Computed values

Task: estimate the r2SCAN+rVV10 result for Al$_3$Ir (0001) [P6$_3$/mmc] (thickness t = 3.9 Å).
Answer: work function 3.5 eV